DFT results

- platinum disulphide (PtS2), two-dimensional structure, on the lattice of PtSe2: DFT-PBE E_vac − E_VBM 6.23 eV
- dibismuth tritelluride (Bi2Te3), two-dimensional structure: DFT (LDA) E_vac − E_VBM 5.57 eV
- Ge2SeTe, sheet, +2% uniaxial strain in its plane, at right angles to a shortest lattice vector: PBE0@PBE E_vac − E_VBM 4.72 eV
- molybdenum(IV) telluride (MoTe2), two-dimensional structure: MS2 E_vac − E_VBM 5.01 eV
- ordered In0.5Ga0.5S, two-dimensional structure, +1.5% biaxial strain in its plane: PBEsol+SOC (remark: doubtful) E_vac − E_VBM 6.44 eV
- W3MoS2Se6, two-dimensional structure, -1.5% biaxial strain in its plane: HSE06@PBE (remark: doubtful) E_vac − E_VBM 5.21 eV
- GeP, sheet: hybrid DFT (HSE06) E_vac − E_VBM 6.04 eV
- PbSn3O4, two-dimensional structure, +1.6% uniaxial strain in its plane, at right angles to a shortest lattice vector, other dimensions held: DFT-PBE (remark: doubtful) E_vac − E_VBM 5.34 eV
- Sn2HfSSe5, two-dimensional structure, +1.5% biaxial strain in its plane: DFT (LDA) E_vac − E_VBM 6.13 eV
- Al6TeSe3S2, sheet, on the lattice of Ga6TeSe3S2: DFT-PBEsol (remark: doubtful) E_vac − E_VBM 5.90 eV
- GaTe, sheet, +2.4% biaxial strain in its plane: hybrid DFT (HSE06) (remark: doubtful: the step to a band edge, which was taken from another method's bands, may not hold here) E_vac − E_VBM 5.69 eV
- BiSbS3, sheet: DFT-PBE (remark: doubtful) E_vac − E_VBM 6.35 eV
- ordered W0.5Mo0.5O3, two-dimensional structure, -2.4% uniaxial strain along a shortest lattice vector: HSE06@PBE (remark: doubtful) E_vac − E_VBM 9.38 eV
- InSe, sheet, +2.4% biaxial strain in its plane: hybrid DFT (HSE06) E_vac − E_VBM 6.33 eV
- SnSSe, sheet: DFT-PBEsol (remark: doubtful) E_vac − E_VBM 5.57 eV
- TiZrHfSe6, two-dimensional structure: LAK E_vac − E_VBM 5.93 eV
- GeSSe, two-dimensional structure: DFT-PBE E_vac − E_VBM 5.97 eV
- ordered GeS1.5Se0.5, two-dimensional structure: hybrid DFT (HSE06) (remark: doubtful: the step to a band edge, which was taken from another method's bands, may not hold here) E_vac − E_VBM 6.30 eV
- ScSb3Se3Te3, sheet: DFT-PBEsol E_vac − E_VBM 5.18 eV
- germanium(II) selenide (GeSe), two-dimensional structure, +3% biaxial strain in its plane: DFT-PBE E_vac − E_VBM 4.94 eV
- WSSe, two-dimensional structure, +1% biaxial strain in its plane: DFT-PBEsol (remark: doubtful) E_vac − E_VBM 5.82 eV
- ScBiSeTe2, two-dimensional structure, +1.2% uniaxial strain along a shortest lattice vector: DFT (r2SCAN) E_vac − E_VBM 5.58 eV
- Sb2Se3, sheet: DFT-PBE E_vac − E_VBM 5.21 eV
- Sn2SO, two-dimensional structure: RPBE (remark: doubtful) E_vac − E_VBM 4.96 eV